Calculated properties

We ran SCAN on Ba3Sc2Cr2Si2O5 (space group I4/mmm) (remark: the magnetic order is undecided) and found that its largest atomic magnetic moment is 3.02 Bohr magnetons, its magnetisation μ_0M is 0.28 T, its absolute spin polarisation at the Fermi level is 100 % and its magnetic energy difference ΔE = E_other − E_FM (lowest-energy other order) is 0.0 meV per magnetic atom.
We ran r2SCAN meta-GGA on SrZrSi (space group P21/m) (remark: the magnetic order is undecided) and found that its largest atomic magnetic moment is 0.14 Bohr magnetons, its magnetisation μ_0M is 0.01 T and its absolute spin polarisation at the Fermi level is 9 %.
When MoIrAl3 (space group Fm-3m) is calculated with r2SCAN meta-GGA (remark: the magnetic order is undecided), the largest atomic magnetic moment is 0.90 Bohr magnetons, the magnetisation μ_0M is 0.18 T, the absolute spin polarisation at the Fermi level is 17 % and the magnetic energy difference ΔE = E_other − E_FM (lowest-energy other order) is 1 meV per magnetic atom.
When Fe5O7 (space group Cm) is calculated with r²SCAN+U, the largest atomic magnetic moment is 3.92 Bohr magnetons, the magnetisation μ_0M is 0.40 T and the magnetic energy difference ΔE = E_other − E_FM (lowest-energy other order) is -116 meV per magnetic atom.
We ran r²SCAN+rVV10 on CuOHBr (space group P2_1/c) and found that its largest atomic magnetic moment is 0.61 Bohr magnetons, its magnetisation μ_0M is 0.00 T and its magnetic energy difference ΔE = E_other − E_FM (lowest-energy other order) is -27 meV per magnetic atom.
When ScTh2Ca (space group P2_1/m) is calculated with r2SCAN meta-GGA, the largest atomic magnetic moment is 0.27 Bohr magnetons, the magnetisation μ_0M is 0.02 T and the absolute spin polarisation at the Fermi level is 6 %.
When CoSn2O6 (space group P42/mnm) is calculated with r²SCAN+U+rVV10, the largest atomic magnetic moment is 0.94 Bohr magnetons, the magnetisation μ_0M is 0.00 T and the magnetic energy difference ΔE = E_other − E_FM (lowest-energy other order) is -4 meV per magnetic atom.
We ran r2SCAN meta-GGA on VMn7C2 (space group P4/mmm) and found that its largest atomic magnetic moment is 4.31 Bohr magnetons, its magnetisation μ_0M is 0.82 T and its absolute spin polarisation at the Fermi level is 2 %.
When NiZn3Te5 (space group P1) is calculated with r²SCAN+rVV10, the largest atomic magnetic moment is 0.07 Bohr magnetons, the magnetisation μ_0M is 0.00 T and the absolute spin polarisation at the Fermi level is 0.00 %.
We ran r²SCAN+U on MgCrO6P (space group C2/m) and found that its largest atomic magnetic moment is 2.38 Bohr magnetons, its magnetisation μ_0M is 0.00 T and its magnetic energy difference ΔE = E_other − E_FM (lowest-energy other order) is -8 meV per magnetic atom.
We ran r2SCAN meta-GGA on Co2Fe2B (space group P4/nmm) and found that its largest atomic magnetic moment is 2.93 Bohr magnetons, its magnetisation μ_0M is 1.77 T, its absolute spin polarisation at the Fermi level is 39 % and its magnetic energy difference ΔE = E_other − E_FM (lowest-energy other order) is 6 meV per magnetic atom. When Co2Fe2B (amorphous) is measured, the saturation magnetisation is 1.499 T.
When CoMo2As3 (space group Immm) is calculated with r²SCAN+rVV10, the largest atomic magnetic moment is 0.75 Bohr magnetons, the magnetisation μ_0M is 0.00 T, the absolute spin polarisation at the Fermi level is 0.00 % and the magnetic energy difference ΔE = E_other − E_FM (lowest-energy other order) is -13 meV per magnetic atom.